transition-state theory on rev-vdW-DF2//r2SCAN+rVV10 run on hydroxylated monoclinic ZrO2(-111), with 4.5 bridging OH per nm², reaction C3H9OSi* + H* → C3H10OSi at a full inhibitor layer of (dimethylamino)trimethylsilane (bound by SiMe3(NMe2) + H* → SiC3H9* + C2H7N; 3.0 per nm²), 1.33 nm² cell (remark: r2SCAN+rVV10 missed its lab check on layers' densities and losses; the loss may only thin the layer) finished: lg(r_net / s⁻¹) per site, competing pathways excluded, T = 150 °C = -0.7, lg(r_net / s⁻¹) per site, competing pathways excluded, T = 250 °C = 3.0, lg(r_net / s⁻¹) per site, competing pathways excluded, T = 350 °C = 5.5, lg(r_net / s⁻¹) per site, competing pathways excluded, T = 450 °C = 7.2
ωB97M-V//ωB97X-D3(BJ) run on reaction TeOBr2⁺(g) → TeBr2⁺(g) + O(g) (remark: not checked against measurements) finished: 0 K dissociation energy = 2.08 eV
GGA-PBEsol run on CsCl-type MgRh [Pm-3m, #221], r²SCAN geometry finished: product of bulk resistivity and electron mean free path, ρ₀λ, for constant mean free path = 7.65 ×10⁻¹⁶ Ω m²
r2SCAN+rVV10 on rescaled r2SCAN geometries run on ZrC [Fm-3m], H trapped at a vacancy of Zr, H next to 5 Zr, host C displaced off the lattice sites, including the vacancy's formation, H taken from H2 gas, removed Zr referred to the pure element (remark: not checked against measurements) finished: solution energy without ZPE correction = 7.14 eV, ΔE_sol (with r2SCAN ZPE correction) = 7.16 eV
transition-state theory on rev-vdW-DF2//r2SCAN+rVV10 (no better than guessing on published processes) run on bare Ru(0001) versus 4H-SiC(0001), with one H on each top Si atom, initial uptake of bis(ethylcyclopentadienyl)ruthenium after the inhibitor aniline (100 Pa; a layer with a one-molecule gap in each cell wherever it stays), precursor pressure of 10 Pa (remark: this method missed its lab check on sticking probabilities; first steps on ideal surfaces, not a film's selectivity; this approach missed its lab check on selectivity; uptake on H-terminated SiC is rough; uptake on Ru(0001) may be too high) finished: log10 of the uptake rate on Ru(0001) over that on H-terminated SiC (150 °C) = 37.3, log10 of the uptake rate on Ru(0001) over that on H-terminated SiC (250 °C) = 31.0, log10 of the uptake rate on Ru(0001) over that on H-terminated SiC (350 °C) = 26.7
transition-state theory on HSE06-D3(BJ)//r2SCAN+rVV10 run on a-HfO2 slab with 6.7 surface OH per nm², reaction O-H* + HfCl4 → O-HfCl3* + HCl at a full inhibitor layer of 3-hexyne (bound by hexyne + H* → C6H11*; 2.5 per nm²), less one molecule per cell,, lateral cell area 1.19 nm², under 10 Pa of gas (remark: not checked against measurements; one patch of a glass that a learned potential made; with estimated vibrations) finished: kB T² d ln k/dT for the reaction from the adsorbed state at 250 °C = 0.47 eV, log10 of the forward rate constant from the adsorbed state (s⁻¹) at 250 °C = 8.6, log10 of the back-reaction rate constant in s⁻¹ at 250 °C = 6.9, −kB d ln k_des/d(1/T) of the gaseous product at 250 °C = 0.47 eV, log10 k_des (k_des in s⁻¹) for the gaseous product at 250 °C = 9.7, decadic logarithm of the reaction probability per incident molecule at 250 °C = 0.0
r²SCAN run on β-Si3N4, oxygen-germanium pair (O(i)–Ge(Si)), defect charge of 0 (remark: such values missed their lab check) finished: initial-state ΔBE(N 1s) vs. defect-free crystal (single atom at r = 2.8 Å from defect center) = -0.22 eV, initial-state N 1s ΔBE referenced to the defect-free host (1 atom, distance to defect center 2.9 Å, algebraic minimum over 2 nonequivalent sites at that distance) = 0.08 eV, initial-state N 1s core-level shift (CLS, binding-energy scale) from pristine bulk for one atom in the shell 2.9 Å from the defect center, higher in value of the shell's 2 site classes = 0.29 eV, initial-state N 1s ΔBE referenced to the defect-free host (1 atom, distance to defect center 3.5 Å, algebraic minimum over 2 nonequivalent sites at that distance) = -0.27 eV, initial-state N 1s core-level shift (CLS, binding-energy scale) from pristine bulk for one atom in the shell 3.5 Å from the defect center, higher in value of the shell's 2 site classes = 0.23 eV, initial-state ΔBE(Si 2p) vs. defect-free crystal (single atom at r = 3.8 Å from defect center) = 0.02 eV
ωB97M-V without VV10//ωB97X-D3(BJ) run on gaseous Co(SiCl3), name: (trichlorosilyl)cobalt finished: dipole moment μ = 6.21 D
r²SCAN run on LaAuAl [Pnma, #62], r2SCAN-relaxed structure, b < c < a finished: ρ₀λ product along a (constant mean free path approximation) = 16.8 ×10⁻¹⁶ Ω m², product of bulk resistivity and electron mean free path for current along b, with constant mean free path = 17.2 ×10⁻¹⁶ Ω m², ρ₀λ product along c (constant mean free path approximation) = 21.0 ×10⁻¹⁶ Ω m², resistivity-mean free path product ρλ in the constant-λ approximation (from the orientationally averaged conductivity) = 18.2 ×10⁻¹⁶ Ω m²
r²SCAN run on amorphous indium gallium oxide with an atomic In:Ga ratio of 3:1, O atom (bonded to 4 In; 2.83 Å from the defect) at an O vacancy (charge 0; the missing O was bonded to 2 In and 1 Ga; nearest metals Ga at 1.6 Å, In at 2.0 Å, In at 2.6 Å, In at 2.9 Å and In at 3.7 Å) (remark: such values missed their lab check; a learned potential made the glass) finished: ¹⁷O quadrupole coupling constant (C_Q) = -2.10 MHz, quadrupolar asymmetry parameter ηQ = 0.32
r2SCAN on r2SCAN+rVV10 geometries run on amorphous Al2O3 surface with OH at an areal density of 7.2 nm⁻², intact adsorbed TiI4, coverage = 0.90/nm2 (remark: one small patch, and a learned potential made the glass; the surface is metastable, as it has a lower form; partly dissociated, with a bond stretched by over 18%; a bond of the surface opens) finished: adsorption-induced vacuum level shift ΔE_vac (relative to the surface without adsorbate) = 1.26 eV
r2SCAN on HSE06 geometries run on HfZrO4 [Pc], interstitial H next to interstitial H, polar orthorhombic phase, Hf and Zr in alternate (001) planes, charge -1, spin 1/2, about C1 symmetry, nucleus: O with 2 Zr at 2.05 to 2.18 Å, 1 Hf at 2.10 Å and 1 H at 2.25 Å, 2.18 Å from the atom with the most spin (remark: this charge is never the stable one) finished: CQ(¹⁷O) = 1.51 MHz, integrated spin magnetization in the atom's Voronoi volume = 0.034 electrons
r2SCAN + T-matrix and Boltzmann transport run on periclase (MgO), carbon-for-oxygen substitution, defect charge +4, off-center C resembling an interstitial next to a vacancy, scattering by free carriers excluded, 1e20 defects per cm³ (remark: this method missed its lab check on dopants that give free carriers; the defect's scattering is probably a little low) finished: mean phonon scattering rate at 2 THz due solely to defect-induced IFC changes = 12 ns⁻¹, mean phonon scattering rate at 3 THz due solely to defect-induced IFC changes = 52 ns⁻¹, mean phonon scattering rate at 4 THz due solely to defect-induced IFC changes = 180 ns⁻¹, mean phonon scattering rate at 6 THz due solely to defect-induced IFC changes = 240 ns⁻¹, mean phonon scattering rate at 8 THz due solely to defect-induced IFC changes = 320 ns⁻¹, mean phonon scattering rate at 12 THz due solely to defect-induced IFC changes = 330 ns⁻¹
RPBE//rev-vdW-DF2 run on dissociation of adsorbed AlHCl into adsorbed AlCl and H on Rh(111) (remark: a bond is so stretched that an adsorbate may be little more than its pieces) finished: energy barrier for the surface reaction from the adsorbed initial state = 0.03 eV
PBEsol ΔSCF on r2SCAN+rVV10 geometries run on bare, unpassivated amorphous InGaZnO4, surface Zn atom (bonded to 4 O; 1.7 Å below the adsorbate-free surface's top heavy atom) beside intact adsorbed SiH3(NiPr2), coverage = 0.86/nm2 (remark: its lab check passed, but had no case like this; one small patch, and a learned potential made the glass; partly dissociated, with a bond stretched by over 18%; its calibration, in a metal, may not carry over; at best metastable, as a reacted form is lower; a bond of the surface opens) finished: Zn 2p3/2 core-electron binding energy (CEBE) from the adsorbate-free substrate's vacuum level on a scale anchored to one measured line = 1027.09 eV
LAK on r2SCAN geometries run on In-Ga-Zn oxide (amorphous, 1:1:2 metal atomic ratio), O atom (bonded to 2 In and 2 Zn at 1.93 to 2.17 Å), quenched, defect-free, sample ID 6 (remark: such values missed their lab check; a learned potential made the glass) finished: ¹⁷O quadrupole coupling constant (C_Q) = -0.93 MHz
r2SCAN+rVV10 run on Ru(0001) (clean surface), reaction Ru(dmbd)(CO)3 → Ru(dmbd)(CO)2* + CO* (Ru(dmbd)(CO)3 = tricarbonyl(2,3-dimethylbutadiene)ruthenium) at a full inhibitor layer of trimethoxy(propyl)silane (bound by Si(nPr)(OMe)3 → SiC6H15O3* + ½ H2; 1.9 per nm²), less one molecule per cell,, A = 1.57 nm² per cell (remark: not checked against measurements) finished: ΔEr for forming the adsorbed products from the non-interacting reactants = -4.03 eV
RPBE//rev-vdW-DF2 run on surface reaction SiH4(ads) → SiH3(ads) + H(ads) on C49-TiSi2(021) with Si termination (lattice parameters a < c < b) (remark: not checked against measurements) finished: reaction energy relative to isolated adsorbed species, without coadsorbate interactions = -1.04 eV
HSE06 on r2SCAN geometries run on GaAs [F-43m, #216], As_Ga at the Ga core of the 30° Shockley partial dislocation, Burgers vector 1/6⟨112⟩, line along ⟨110⟩, glide plane (111), core structure: glide set, with its core atoms paired along the line, one defect per 16.0 Å of line (remark: the same calculation in r2SCAN missed its lab check in Si; includes the potential of a charged line, which depends on the cell) finished: dislocation binding energy with the Fermi level at the middle of the band gap, positive if attractive, defect charge +1 in the bulk and +2 at the dislocation core = 1.51 eV, Eb to the dislocation (q = +2, Eb > 0 attractive) = 1.69 eV, Eb to the dislocation (q = +1, Eb > 0 attractive) = 1.29 eV
a collision-limit estimate on ωB97M(2)//PBE0-D3(BJ) with Lindemann falloff run on gas-phase reaction Al(CH3CH(CH2)CH3)2(MeCp) → Al(CH3CH(CH2)CH3)2 + MeCp (remark: not checked against measurements) finished: log10(k_max / s⁻¹) at 300 °C in 100 Pa N2, with k_max an upper bound on the rate constant = -10.7
HSE06 (relaxed in HSE06) run on an O vacancy in amorphous In-Ga-Zn oxide (In:Ga:Zn = 1:2:1), 171-atom sample no. 1 (remark: a learned potential made the glass; not checked against measurements; the RPA puts such levels lower in energy) finished: (+2/0) charge transition level below the conduction band minimum, between the most stable site of each charge state = -0.12 eV
transition-state theory on ωB97M-V//r2SCAN+rVV10 run on H-covered Si0.5Ge0.5(100)-(2×1) in which both atoms of every dimer carry one H each, reaction Ge-H* + BCl3 → Ge-Cl* + BHCl2, lateral cell area 1.22 nm², under 10 Pa of gas (remark: r2SCAN+rVV10 missed its lab check on sticking probabilities; one random arrangement of the alloy) finished: kB T² d ln k/dT for the reaction from the adsorbed state at 250 °C = 0.62 eV, log10 of the forward rate constant from the adsorbed state (s⁻¹) at 250 °C = 5.7, log10 of the back-reaction rate constant in s⁻¹ at 250 °C = 6.1, decadic logarithm of the reaction probability per incident molecule at 250 °C = -7.3
ωB97M-V/C-PCM//B3LYP-D4 run on the aqueous cleavage of the Si-Si bond of SiH-Si across the dimer of a nine-atom cage cut from Si(100) and capped with H (a cluster model of silicon) by HF, 3 further explicit waters, etchant at 1 mol/L, direct path with no adduct (remark: this method missed its lab check; the change with temperature is unreliable; rough, as its top isn't a saddle) finished: common logarithm of the transition-state theory (TST) rate per bond per second in 1 molar etchant at 80 °C = -4.8
r2SCAN-D4//PBE0-D3(BJ) run on the gas-phase reaction SiH3(NCO) → SiH2 + HNCO (remark: not checked against measurements) finished: molar enthalpy of reaction, Δ_rH_m, at 298 K = 325.7 kJ/mol
harmonic transition-state theory on optB88-vdW//rev-vdW-DF2 run on Hf(NH2)Cl* → Hf(NH)Cl* + H* on Hf/N-terminated HfN(100) (remark: the same calculation in rev-vdW-DF2 missed its lab check on barriers; the program warned about an electronic state; the barrier may be too low, as DFT didn't follow the whole path) finished: log10 of the rate constant of the forward reaction in s⁻¹ at 200 °C = 5.5, log10 of the rate constant of the forward reaction in s⁻¹ at 300 °C = 6.8, log10 of the rate constant of the forward reaction in s⁻¹ at 400 °C = 7.8, log10 kb (s⁻¹ per site, unit coverages) at 300 °C = 1.4
harmonic transition-state theory on RPBE//rev-vdW-DF2 run on reaction TaF* → Ta* + F* on N-terminated ε-TaN(10-11) finished: log10 of the rate constant of the forward reaction in s⁻¹ at 200 °C = -2.9, log10 of the rate constant of the forward reaction in s⁻¹ at 300 °C = -0.3, log10 of the rate constant of the forward reaction in s⁻¹ at 400 °C = 1.6, log10 kb (s⁻¹ per site, unit coverages) at 300 °C = 6.5
r2SCAN+rVV10 run on Sn-doped orthorhombic Pbcn HfO2 with 6.25% of cation sites doped, stress-free, Hf30Sn2O64 SQS supercell, one configuration (remark: not checked against measurements) finished: shortest pseudocubic lattice parameter = 4.895 Å, intermediate pseudo-cubic cell parameter = 5.203 Å, longest pseudocubic lattice constant = 5.711 Å
r2SCAN+rVV10 run on HCOOH adsorbed on hydroxylated wurtzite ZnO(10-10), with 3.0 terminal OH, 3.0 bridging OH and 3.0 H2O per nm², coverage 0.75 per nm², intact (remark: at best metastable, as a reacted form is lower in r2SCAN+rVV10) finished: E_def(surface) = 0.51 eV, deformation energy of the adsorbate = 0.24 eV, interaction energy of the deformed adsorbate and surface = -1.59 eV, nonlocal vdW term of the adsorption energy = -0.17 eV, change in zero-point vibrational energy on adsorption = 0.02 eV, highest harmonic vibrational frequency of the adsorbate = 3020 1/cm
harmonic transition-state theory on r2SCAN+rVV10//rev-vdW-DF2 run on surface reaction Al(CH3)2Cl2_ads → Al(CH3)Cl2_ads + CH3_ads at the Al/Rh-terminated (110) surface of RhAl (remark: the same calculation in rev-vdW-DF2 missed its lab check on barriers) finished: log10 of the rate constant of the forward reaction in s⁻¹ at 200 °C = 11.5, log10 of the rate constant of the forward reaction in s⁻¹ at 300 °C = 11.6, log10 of the rate constant of the forward reaction in s⁻¹ at 400 °C = 11.6, log10 kb (s⁻¹ per site, unit coverages) at 300 °C = 6.2
optB88-vdW//rev-vdW-DF2 run on dissociation of adsorbed Mo(CH2CHCH2) into adsorbed Mo(CH2CHCH) and H on Mo(110) (remark: the same calculation in rev-vdW-DF2 missed its lab check) finished: energy barrier for the surface reaction from the adsorbed initial state = 0.88 eV
r2SCAN + SOC run on Mg4Rh7As6 [Im-3m, #229], r²SCAN geometry finished: product of bulk resistivity and electron mean free path, ρ₀λ, for constant mean free path = 29.2 ×10⁻¹⁶ Ω m²
CCSD(T)//ωB97X-D3(BJ) run on gas-phase dissociative electron attachment e⁻ + PH(NHMe)2 → P(NHMe)2 + H⁻ (remark: not checked against measurements) finished: thermodynamic energy threshold E_thr at 0 K = 2.58 eV